Simulation summary

According to r²SCAN, Al self-diffusion along the coherent interface of Al(111) with Ti-terminated TiN(111) (commensurate 1:1 interface supercell, rotated 0°, TiN strained -5.6%/-5.6%) (remark: this method missed its lab check; an idealized interface; may depend on the cell's width) has an Al self-interstitial formation energy of 3.46 eV.